Formula; Space group; Method; Result
Gd3YO6 (gadolinium yttrium oxide); R-3; r²SCAN; "C11 231 GPa; C12 87.8 GPa; C13 113 GPa; C33 192 GPa; C44 57.7 GPa; C14 -0.5 GPa"
RbKPdAs (rubidium potassium palladium arsenide); Ama2; r²SCAN+rVV10; "magnetic moment on the palladium atom 0.16 μ_B; magnetic moment on the arsenic atom 0.12 μ_B"
Ba2Ag3InGe4 (barium silver indium germanide); P-4m2; r²SCAN; "imaginary part of the dielectric constant due to interband transitions at 3 eV 13; imaginary part of the dielectric constant due to interband transitions at 5 eV 6.0"
Be4WO7 (beryllium tungsten oxide); F-43m; HSE; "calculated minimum direct band gap 4.15 eV; calculated band gap with SOC 4.01 eV; calculated direct band gap with SOC 4.01 eV"
intermetallic Sr3Zn2In3; Cmcm; r²SCAN; "wavelength of the dip in reflectivity 460 nm; reflectance at the local minimum of the reflection spectrum 50 %"
Ba6Co5O15 (barium cobalt oxide); P1; r²SCAN+U; heat of formation -2.1 eV/atom
NpO6TeTl; P1; r²SCAN; "hole mass 25° off the ab-plane normal 1.2 m_0; effective mass of holes at an angle of 24° to [11−1] 3.2 m_0; hole mass m_h at 17° off the b-axis 6.2 m_0"
CF5MnO3Sr2; P21/c; r²SCAN+U; heat of formation -3.1 eV/atom